WC run on VPd3 (space group Pm-3m), +3% uniaxial strain along [001] finished: DOS within ~0.2 eV of EF = 1.223 states/eV per atom, spin polarisation of the electronic states near the Fermi level = 86.75 %, maximum atom-resolved spin moment = 1.338 Bohr magnetons
HSE run on VNi2Al (space group P4/mmm, no. 123) finished: DOS within ~0.2 eV of EF = 0.622 states/eV per atom, mean Fermi velocity ⟨vF⟩ = 4.209 10⁵ m/s
rVV10 run on SbBSe (space group R-3m, no. 166) finished: DOS within ~0.2 eV of EF = 0.154 states/eV per atom
DFT-LDA run on GeSbTe3 (space group P21/m), +0.75% shear strain between [010] and [100] (remark: doubtful) finished: DOS within ~0.2 eV of EF = 0.575 states/eV per atom
r²SCAN run on RhGe2 (space group Fm-3m) finished: DOS within ~0.2 eV of EF = 0.377 states/eV per atom, mean Fermi velocity ⟨vF⟩ = 7.982 10⁵ m/s, Voigt–Reuss–Hill shear modulus = 19.44 GPa, Young's modulus (Voigt–Reuss–Hill average) = 55.74 GPa, stiffness matrix element C11 = 160.0 GPa, stiffness matrix element C12 = 129.6 GPa
r²SCAN run on Mo3PtB4 (space group Pmmm, no. 47), +1.5% axial strain in the [100] direction finished: DOS within ~0.2 eV of EF = 0.452 states/eV per atom, strain energy Es = 2.019 meV/atom, longitudinal stress in uniaxial tension (+) or compression (−) = 4.319 GPa
r²SCAN run on Ti4Ru5Al (space group P4/mmm, no. 123), +2.4% [100] uniaxial strain, lateral dimensions fixed finished: DOS within ~0.2 eV of EF = 0.233 states/eV per atom, strain energy Es = 10.04 meV/atom, longitudinal stress in uniaxial tension (+) or compression (−) = 9.874 GPa
vdW-DF3-opt1 run on PtPdSi (space group F-43m) finished: DOS within ~0.2 eV of EF = 0.470 states/eV per atom, mean Fermi velocity ⟨vF⟩ = 6.319 10⁵ m/s
optB86b-vdW run on ZnSnGePAs (space group P1, no. 1) finished: DOS within ~0.2 eV of EF = 0.042 states/eV per atom
r²SCAN-L run on MnIr3Pd (space group Imm2, no. 44), using the MnCo3Pd cell parameters finished: DOS within ~0.2 eV of EF = 0.901 states/eV per atom
GGA-PBEsol run on V3NbAl2N2 (space group P3m1, no. 156), (11-20) in-plane biaxial strain of -3% finished: DOS within ~0.2 eV of EF = 0.593 states/eV per atom, strain energy Es = 28.91 meV/atom, ⟨σ∥⟩ (tension positive) = -13.07 GPa
optB86b-vdW run on Mn2IrCo2PdGa2 (space group P-4m2, no. 115), pressure: 4 GPa finished: DOS within ~0.2 eV of EF = 0.366 states/eV per atom, spin polarisation of the electronic states near the Fermi level = 60.73 %, maximum atom-resolved spin moment = 3.227 Bohr magnetons
AM05 run on MnPdN2 (space group I-42d) finished: DOS within ~0.2 eV of EF = 0.788 states/eV per atom
r²SCAN run on CsEuTe2 (space group P6_3/mmc, no. 194), +2.4% [0001] uniaxial strain, lateral dimensions fixed finished: DOS within ~0.2 eV of EF = 0.842 states/eV per atom, spin polarisation of the electronic states near the Fermi level = 75.48 %, maximum atom-resolved spin moment = 6.290 Bohr magnetons, strain energy Es = 2.777 meV/atom, longitudinal stress in uniaxial tension (+) or compression (−) = 0.937 GPa
PBEsol+SOC run on Ir8Co (space group I4/mmm, no. 139) finished: DOS within ~0.2 eV of EF = 1.032 states/eV per atom
HSE run on HfZr2Se3Te3 (space group P3m1, no. 156) finished: DOS within ~0.2 eV of EF = 0.120 states/eV per atom
GGA-PBEsol run on L11 PtCu, -1% axial strain in the [11-20] direction finished: DOS within ~0.2 eV of EF = 0.423 states/eV per atom, mean Fermi velocity ⟨vF⟩ = 7.484 10⁵ m/s, strain energy Es = 1.218 meV/atom, longitudinal stress in uniaxial tension (+) or compression (−) = -2.923 GPa
r²SCAN run on UFeSn (space group P-62m, no. 189) (remark: doubtful) finished: DOS within ~0.2 eV of EF = 1.194 states/eV per atom, spin polarisation of the electronic states near the Fermi level = 79.96 %, maximum atom-resolved spin moment = 2.731 Bohr magnetons
DFT-LDA run on Pd4In (space group Imma, no. 74) finished: DOS within ~0.2 eV of EF = 0.773 states/eV per atom
PBEsol+D3(BJ) run on SeS2 (space group P6_3/mmc, no. 194) (remark: doubtful: it relaxed to a cell whose proportions differ from the given one's by over 8%) finished: DOS within ~0.2 eV of EF = 0.472 states/eV per atom, relative energy vs. the R-3m polymorph = 238.8 meV/atom
HISS run on YNi4Ga2Al (space group R-3m, no. 166) finished: DOS within ~0.2 eV of EF = 0.294 states/eV per atom
HSE run on CdZn2BiSb (space group P-3m1, no. 164), (0001) biaxial strain, ε∥ = -1.5%, ε⊥ = 0 finished: DOS within ~0.2 eV of EF = 0.231 states/eV per atom
GGA-PBEsol run on Ti3Au (space group Pm-3n, no. 223), using the Zr3Au cell parameters finished: DOS within ~0.2 eV of EF = 1.399 states/eV per atom
GGA-PBEsol run on Zr2Mo2CN3 (space group Imm2, no. 44) finished: DOS within ~0.2 eV of EF = 0.432 states/eV per atom
rev-vdW-DF2 run on Sn4CGe3 (space group P3m1, no. 156), sheared by +5.4% between the [0001] and [1-100] axes finished: DOS within ~0.2 eV of EF = 0.254 states/eV per atom
SCAN+rVV10 run on IrAgZnGa (space group F-43m, no. 216) finished: DOS within ~0.2 eV of EF = 0.339 states/eV per atom, mean Fermi velocity ⟨vF⟩ = 8.861 10⁵ m/s
DFT-LDA run on TiAl3-type Pd3In (space group I4/mmm), -1.5% uniaxial strain along [100] finished: DOS within ~0.2 eV of EF = 0.477 states/eV per atom, mean Fermi velocity ⟨vF⟩ = 5.591 10⁵ m/s
HSE run on HfSe (space group P63/mmc) finished: DOS within ~0.2 eV of EF = 0.221 states/eV per atom, mean Fermi velocity ⟨vF⟩ = 6.585 10⁵ m/s
WC run on δ-Ni2Al3 (space group P-3m1) finished: DOS within ~0.2 eV of EF = 0.260 states/eV per atom
r²SCAN run on Ce2AgAuSn2 (space group P3m1) finished: DOS within ~0.2 eV of EF = 0.389 states/eV per atom, spin polarisation of the electronic states near the Fermi level = 85.80 %, maximum atom-resolved spin moment = 0.995 Bohr magnetons
TM run on Mg5Sc3 (space group Cmmm, no. 65) finished: DOS within ~0.2 eV of EF = 0.834 states/eV per atom
TPSS run on TiMoRu2 (space group P4/mmm), +1.6% biaxial strain in the (100) plane (remark: doubtful: the average over energy may be far from the value at the Fermi level itself, and can even change the other way) finished: DOS within ~0.2 eV of EF = 0.766 states/eV per atom